Calculated properties

Within GGA-PBEsol, the (110) facet of Zr2PdGa (space group P4/mmm) (thickness t = 4.3 Å) is found to have an average DOS within approximately ±0.2 eV of the Fermi level of 1.618 states/eV per atom.
Cu-site Ag in CuMnBr6 (space group C2/m) (1-in-4 replacement) was studied in rVV10, where its cell parameter a equals 6.428 Å, its lattice parameter b equals 10.88 Å, its lattice constant c equals 6.344 Å, its average bond length at the dopant site (4 nearest neighbors) equals 2.728 Å and its change in average atomic volume equals 2.581 %.
Within r²SCAN, the (110) surface of BaPdSn (space group P213) (10.0 Å film) is found to have an average nearest-neighbour interatomic distance of 2.785 Å, a slab thickness between the outermost nuclei of 8.971 Å and a smallest interatomic separation of 2.562 Å.
Within MACE-MPA-0 (machine-learned potential), Ti2TaVO8 (space group Imm2) is found to have a V/N of 11.1 Å3/atom.
In5GaAl2As8 (space group Pm) was studied in GGA-PBEsol, where its calculated HOMO-LUMO energy gap ΔEHL equals 0.110 eV.
Within LDA, the (110) facet of TiPt2Cu (space group P4/mmm) (thickness t = 9.1 Å) is found to have a WF of 5.08 eV.
Within HSE, a neutral Ge vacancy in Nb2Mn3Ge (space group R-3m) (24-atom cell) is found to have an average DOS within approximately ±0.4 eV of the Fermi level of 0.676 states/eV per atom, a spin polarisation near the Fermi level of 12.39 % and a maximum local spin moment of 3.814 Bohr magnetons.
The (101) surface of Nb2Co2In (space group P4/mbm) (8.4 Å film) was studied in MACE-MPA-0 (machine-learned potential), where its surface energy per unit area equals 2.00 J m-2.